First-principles data

| Compound | Case | Theory | Remark | Result |
|---|---|---|---|---|
| SiH3 precursor or reactant on an unpassivated α-Al2O3(0001) surface | undissociated, 0.73 molecules/nm² | HSE06-D3//r2SCAN+rVV10 | not checked against measurements; at best metastable, as a reacted form is lower in r2SCAN+rVV10 | adsorption energy, defined as E(adsorbate/surface) − E(surface) − E(free adsorbate) -1.11 eV |
| Hf(NMe2)4 adsorbed on hydroxylated monoclinic HfO2(-111), with 2.3 terminal OH and 2.3 bridging OH per nm² | undissociated, 0.76 molecules/nm² | HSE06-D3//r2SCAN+rVV10 | not checked against measurements; at best metastable, as a reacted form is lower in r2SCAN+rVV10 | adsorption energy, defined as E(adsorbate/surface) − E(surface) − E(free adsorbate) -3.15 eV |
| N2O on β-Si3N4(0001) with 6.0 F and 6.0 NH per nm² | undissociated, 0.67 molecules/nm² | RPBE-D3//r2SCAN+rVV10 | not checked against measurements | adsorption energy, defined as E(adsorbate/surface) − E(surface) − E(free adsorbate) -0.20 eV |
| MoOCl4 adsorbed on silanol-terminated α-cristobalite SiO2(101), 4.9 single (non-geminal) silanols per nm² | undissociated, 0.61 molecules/nm² | RPA+rSE@PBEsol//r2SCAN+rVV10 | not checked against measurements | adsorption energy, defined as E(adsorbate/surface) − E(surface) − E(free adsorbate) -0.96 eV |
| TiCl4 adsorbed on fluorinated monoclinic ZrO2(-111), with 18.0 F per nm² | coverage 0.75 per nm², intact | r2SCAN+rVV10 | not checked against measurements; partly dissociated, with a bond stretched by over 18%; the surface is metastable, as it has a lower form; a bond of the surface opens | adsorption energy, defined as E(adsorbate/surface) − E(surface) − E(free adsorbate) -0.97 eV |
| CoCp2 adsorbed on Ru(0001), with a full layer of H in fcc hollows | undissociated, 0.99 molecules/nm² | r2SCAN+rVV10 | not checked against measurements | adsorption energy, defined as E(adsorbate/surface) − E(surface) − E(free adsorbate) -1.15 eV |
| HI adsorbed on Si-terminated ZrSi2(021) (axes c < a < b) | - | r2SCAN+rVV10//rev-vdW-DF2 | the same calculation in rev-vdW-DF2 missed its lab check | energy of adsorption (negative = exothermic) -0.47 eV |
| H2S adsorbed on bare Ti(0001) | coverage 0.84 per nm², intact | r2SCAN+rVV10 | this method missed its lab check; the slab's magnetism is unchecked; the slab's magnetism is probably much exaggerated; at best metastable, as a reacted form is lower in r2SCAN+rVV10 | adsorption energy, defined as E(adsorbate/surface) − E(surface) − E(free adsorbate) -1.01 eV |
| AlMe2Cl on Br-terminated Si(100)-(2×1) with one Br per dimer atom | undissociated, 0.85 molecules/nm² | RPBE-D3//r2SCAN+rVV10 | not checked against measurements; counts from the monomer, though the vapour can be largely dimers; at best metastable, as a reacted form is lower in r2SCAN+rVV10 | adsorption energy, defined as E(adsorbate/surface) − E(surface) − E(free adsorbate) -0.38 eV |
| AlCl adsorbed on Al-terminated RuAl(100) | - | r2SCAN+rVV10//rev-vdW-DF2 | the same calculation in rev-vdW-DF2 missed its lab check | energy of adsorption (negative = exothermic) -1.57 eV; E_form (ref. Al(s), HCl(g), H2(g)) -0.80 eV |
| SiHBr3 on the Mo/Si-terminated (110) surface of tetragonal MoSi2 | - | r2SCAN+rVV10//rev-vdW-DF2 | the same calculation in rev-vdW-DF2 missed its lab check | energy of adsorption (negative = exothermic) -2.31 eV; energy of formation from HBr(g), SiH4(g) and H2(g) -4.72 eV |
| SiH(NMe2)3 adsorbed on bare W(110) | undissociated, 0.88 molecules/nm² | r2SCAN+rVV10 | this method missed its lab check; at best metastable, as a reacted form is lower in r2SCAN+rVV10 | adsorption energy, defined as E(adsorbate/surface) − E(surface) − E(free adsorbate) -2.29 eV |
| TiCl4 on the 0.5 ML threefold-O (2×1) precovered Mo(110) surface | undissociated, 0.89 molecules/nm² | vdW-DF2 | not checked against measurements; partly dissociated, with a bond stretched by over 18%; at best metastable, as a reacted form is lower in r2SCAN+rVV10 | adsorption energy, defined as E(adsorbate/surface) − E(surface) − E(free adsorbate) -1.15 eV |
| TiCl4 adsorbed on bare Pd(111) | coverage 0.95 per nm², intact | RPA@PBEsol//r2SCAN+rVV10 | not checked against measurements | adsorption energy, defined as E(adsorbate/surface) − E(surface) − E(free adsorbate) -1.90 eV |
| SiCl2(ads) on TiSi2(111) (C54 phase, Si termination) with a precoverage of 17.6 Si/nm² | 1.36 nm² of surface per periodic cell | rev-vdW-DF2 | this method missed its lab check on clean surfaces; the surface itself rearranges; the layer rearranges into a lower form than its reference; the layer has a lower arrangement that the search missed; the search may have missed a lower arrangement of the layer | energy of adsorption (negative = exothermic) -2.91 eV; shift in adsorption energy vs. the clean surface (positive if weaker) -0.95 eV |
| H2O adsorbed on the hydrogen-terminated Si0.5Ge0.5(100) surface with a (2×1) dimer reconstruction and a single H on each dimer atom | undissociated, 0.82 molecules/nm² | HSE06-D3//r2SCAN+rVV10 | not checked against measurements; one random arrangement of the alloy | adsorption energy, defined as E(adsorbate/surface) − E(surface) − E(free adsorbate) -0.24 eV |
| H2O on Si-terminated Mo5Si3(110) | - | optB88-vdW//rev-vdW-DF2 | the same calculation in rev-vdW-DF2 missed its lab check | energy of adsorption (negative = exothermic) -0.47 eV |
| EtOH adsorbed on fluorinated anatase TiO2(101), with 5.2 terminal F and 5.2 bridging F per nm² | undissociated, 0.86 molecules/nm² | ωB97M-V//r2SCAN+rVV10 | not checked against measurements | adsorption energy, defined as E(adsorbate/surface) − E(surface) − E(free adsorbate) -0.63 eV |
| TiCl4 adsorbed on bare TiN(100) | coverage 0.86 per nm², intact | rev-vdW-DF2 | the same calculation in r2SCAN+rVV10 missed its lab check | adsorption energy, defined as E(adsorbate/surface) − E(surface) − E(free adsorbate) -3.85 eV |
| Rh(CH2CHCH2)3 adsorbed on Rh(111) precovered with 12.7 H per nm² | 1.57 nm² cell | optB88-vdW//rev-vdW-DF2 | the same calculation in rev-vdW-DF2 missed its lab check on clean surfaces | energy of adsorption (negative = exothermic) -1.16 eV |
| SiH3(NMe2) adsorbed on bare bixbyite In2O3(111) | undissociated, 0.56 molecules/nm² | HSE06-D3//r2SCAN+rVV10 | not checked against measurements; partly dissociated, with a bond stretched by over 18%; at best metastable, as a reacted form is lower in r2SCAN+rVV10 | adsorption energy, defined as E(adsorbate/surface) − E(surface) − E(free adsorbate) -1.68 eV |
| AlCl3 adsorption on hydroxylated hexagonal La2O3(0001), OH coverage 10.0 nm⁻² | undissociated, 0.83 molecules/nm² | RPBE-D3//r2SCAN+rVV10 | not checked against measurements; partly dissociated, with a bond stretched by over 18%; one of several forms of this termination; counts from the monomer, though the vapour can be largely dimers; the surface is metastable, as it has a lower form; a bond of the surface opens | adsorption energy, defined as E(adsorbate/surface) − E(surface) − E(free adsorbate) -3.34 eV |
| Co(CO)3(NO) adsorbate on Si-terminated CoSi2(111) bearing 2.7 O atoms nm⁻² | 1.12 nm² of surface per periodic cell | r2SCAN+rVV10//rev-vdW-DF2 | the same calculation in rev-vdW-DF2 missed its lab check on clean surfaces; the surface itself rearranges | energy of adsorption (negative = exothermic) -0.61 eV; shift in adsorption energy vs. the clean surface (positive if weaker) -0.15 eV |
| acetylacetone (enol) adsorbed on bare β-Ga2O3(010) | undissociated, 0.73 molecules/nm² | r2SCAN+rVV10 | the surface is metastable, as it has a lower form; at best metastable, as a reacted form is lower in r2SCAN+rVV10; a bond of the surface opens | adsorption energy, defined as E(adsorbate/surface) − E(surface) − E(free adsorbate) -2.29 eV |
| O2 adsorbed on Ir(111) with an O precoverage of 9.7 nm⁻² | 1.03 nm² of surface per periodic cell | rev-vdW-DF2 | this method missed its lab check on clean surfaces; the layer rearranges into a higher form than its reference, and a lower one may exist; the search may have missed a lower arrangement of the layer | energy of adsorption (negative = exothermic) -0.51 eV; shift in adsorption energy vs. the clean surface (positive if weaker) 1.08 eV |
| AlH3(N(CH3)3) adsorbed on Al/Sc-terminated Al3Sc(111) precovered with 10.3 Sc per nm² | 1.16 nm² of surface per periodic cell | optB88-vdW//rev-vdW-DF2 | the same calculation in rev-vdW-DF2 missed its lab check on clean surfaces; it may split as it lands | energy of adsorption (negative = exothermic) -2.73 eV |
| H2(ads) on HfN(100) with Hf/N termination | - | r2SCAN+rVV10//rev-vdW-DF2 | the same calculation in rev-vdW-DF2 missed its lab check; the program warned about an electronic state | energy of adsorption (negative = exothermic) -0.22 eV |
| tricarbonyl(2,3-dimethylbutadiene)ruthenium adsorbed on diamond(100)-(2×1), with one H on each dimer atom | undissociated, 0.99 molecules/nm² | rev-vdW-DF2//r2SCAN+rVV10 | not checked against measurements | adsorption energy, defined as E(adsorbate/surface) − E(surface) − E(free adsorbate) -0.47 eV |